Calculated properties

1. Cl3 P1 Zn3 [Pm]: r2SCAN+SOC atomic volume 24 A^3/atom
2. Al1 As1 Ga3 N3 [Pm]: DFT-PBEsol ΔEf -0.4 eV per atom
3. Cu1 P3 Si2 [Imm2], at 3 GPa: PET-OMAD-S (machine-learned potential) Tr(κL)/3 at 300 K 24.16 W/mK, direction-averaged lattice contribution to the thermal conductivity at 300 K with every element isotopically pure 24.50 W/mK
4. Bi1 Nd2 O2 [I4/mmm]: DFT (r2SCAN) net spin moment 1.2 μ_B/atom
5. Cl1 F1 O6 S2 Sc2 [Pm]: r2SCAN+D3(BJ) (remark: doubtful: it includes the strain energy of another functional's geometry) ΔEf -2.4 eV per atom
6. Ga2 La1 Ti2 [I4/mmm]: HSEsol N(E) within ~0.2 eV of EF 0.618 states/eV per atom, spin polarization near the Fermi level -2.25 %, largest on-site spin moment 1.059 μ_B
7. F4 Rb1 Y1 [P4/mmm]: DFT-PBEsol atomic volume 16 A^3/atom
8. Ga1 I1 O6 Pb1 [P312]: SCAN ΔEf -1.2 eV per atom